Simulation summary

When a (10-10) slab of GaAl2N3 (P31m) (thickness t = 14.1 Å) is calculated with DFT-HSE06 (remark: doubtful: it includes the strain energy of another functional's geometry), the surface formation energy is 2.16 J/m2.
We ran r²SCAN+SOC on a (100) slab of Sc5BiSe4 (Immm) (thickness t = 7.8 Å) and found that its surface formation energy is 0.85 J/m2.
When a (110) slab of YSc4Ir5 (P4/mmm) (thickness t = 9.1 Å) is calculated with DFT-PBEsol, the surface formation energy is 2.01 J/m2.
We ran PET-OMat-S (machine-learned potential) on the (11-20) surface of SrCaZn2Si2 (P-3m1) (6.3 Å film) and found that its surface formation energy is 1.01 J/m2.
We ran DFT-HSE06 on a (010) slab of ZrTiNbN3 (C2/c) (thickness t = 14.0 Å) (remark: doubtful: it includes the strain energy of another functional's geometry) and found that its surface formation energy is 2.51 J/m2.
We ran DFT-HSE06 on a (100) slab of NbPd7 (I4/mmm) (thickness t = 5.9 Å) (remark: doubtful: it includes the strain energy of another functional's geometry) and found that its surface formation energy is 1.84 J/m2.
We ran optPBE-vdW on a (100) slab of Pd2AuAg2In2 (C2/m) (thickness t = 13.7 Å) (remark: doubtful: it includes the strain energy of another functional's geometry) and found that its surface formation energy is 0.89 J/m2.
We ran optPBE-vdW on a (010) slab of BaAu2GeTe4 (I222) (thickness t = 15.9 Å) (remark: doubtful: it includes the strain energy of another functional's geometry) and found that its surface formation energy is 0.24 J/m2.
When a (110) slab of TiTaNb2N4 (P4mm) (thickness t = 6.5 Å) is calculated with DFT-r2SCAN, the surface formation energy is 1.50 J/m2.
When a (100) slab of Cs2MoOF5 (I4mm) (thickness t = 6.4 Å) is calculated with DFT-PBEsol, the surface formation energy is 0.11 J/m2.
We ran OFR2 on a (0001) slab of Mg2Sc2Ag3 (R-3m) (thickness t = 21.3 Å) (remark: doubtful: it includes the strain energy of another functional's geometry) and found that its surface formation energy is 0.83 J/m2.
When the (010) surface of Sr2Pt2InSn3 (Cm) (4.4 Å film) is calculated with DFT-PBEsol, the surface formation energy is 0.92 J/m2.
We ran HISS on a (001) slab of Ag2ZnF5 (Cmcm) (thickness t = 5.3 Å) (remark: doubtful: it includes the strain energy of another functional's geometry) and found that its surface formation energy is 0.28 J/m2.
We ran r²SCAN+rVV10 on a (100) slab of CrIr (Cmmm) (thickness t = 11.4 Å) (remark: doubtful: the run may have ended in a false, metastable or unconverged electronic or spin state) and found that its surface formation energy is 3.15 J/m2.
We ran MEAM (force field) on a (110) slab of VCo8 (I4/mmm) (thickness t = 15.7 Å) and found that its surface formation energy is 2.20 J/m2.
When a (100) slab of CoNiSi4 (Pmmn) (thickness t = 5.6 Å) is calculated with PET-OMat-S (machine-learned potential), the surface formation energy is 1.52 J/m2.
When a (11-20) slab of CaNiSi2 (P63/mmc) (thickness t = 5.8 Å) is calculated with DFT-PBEsol, the surface formation energy is 1.28 J/m2.
We ran r²SCAN+D3(BJ)-ATM on a (11-20) slab of Ag2Cu7 (P-31m) (thickness t = 9.1 Å) (remark: doubtful: it includes the strain energy of another functional's geometry) and found that its surface formation energy is 1.64 J/m2.
When the (110) surface of ScSbSe (P4/nmm) (13.4 Å film) is calculated with PET-OMat-S (machine-learned potential), the surface formation energy is 0.38 J/m2.
When a (001) slab of lithium hexafluorophosphate (LiPF6) (Fm-3m) (thickness t = 14.6 Å) is calculated with DFT-PBEsol, the surface formation energy is 0.08 J/m2.
We ran SevenNet-l3i5 (machine-learned potential) on a (10-11) slab of Ti7Ni6 (R-3m) (thickness t = 12.3 Å) and found that its surface formation energy is 1.55 J/m2.
When a (100) slab of LaTeSe2O (P4/nmm) (thickness t = 6.2 Å) is calculated with DFT-r2SCAN, the surface formation energy is 0.60 J/m2.
When the (11-20) surface of Ti2PdN (R-3m) (4.4 Å film) is calculated with DFT-r2SCAN, the surface formation energy is 2.18 J/m2.
When a (010) slab of triiron boride (Fe3B) (Pnma) (thickness t = 16.3 Å) is calculated with DFT-r2SCAN (remark: doubtful), the surface formation energy is 2.98 J/m2.
When a (010) slab of Au2Ag3 (Immm) (thickness t = 4.1 Å) is calculated with MS-B86bl (remark: doubtful: it includes the strain energy of another functional's geometry), the surface formation energy is 0.98 J/m2.
When a (0001) slab of Pt7Pd2 (P-31m) (thickness t = 20.3 Å) is calculated with DFT-r2SCAN, the surface formation energy is 1.58 J/m2.
When the (001) surface of CrSbS3 (Pnma) (18.8 Å film) is calculated with DFT-r2SCAN, the surface formation energy is 0.15 J/m2.
When the (001) surface of rock-salt TaC (Fm-3m) (4.4 Å film) is calculated with rev-vdW-DF2 (remark: doubtful: it includes the strain energy of another functional's geometry), the surface formation energy is 2.12 J/m2. As measured, TaC (phase not stated) has a mean surface energy of 1.29 J/m² (1373 K).
We ran DFT-PBEsol on a (110) slab of barium fluorosilicate (BaSiF6) (Fm-3m) (thickness t = 9.0 Å) and found that its surface formation energy is 0.50 J/m2.
When a (100) slab of TiPd2Sn (I4/mmm) (thickness t = 4.3 Å) is calculated with DFT-r2SCAN, the surface formation energy is 1.41 J/m2.
We ran WC on a (001) slab of indium(III) phosphide (InP) (P42/mnm) (thickness t = 10.4 Å) (remark: doubtful: it includes the strain energy of another functional's geometry) and found that its surface formation energy is 0.69 J/m2. As measured, InP (F-43m) has a surface energy of 0.86 J/m² ((110) face, fracture surface energy).
We ran DFT-HSE06 on the (001) surface of YAuSi (Pnma) (11.6 Å film) (remark: doubtful: it includes the strain energy of another functional's geometry) and found that its surface formation energy is 1.69 J/m2.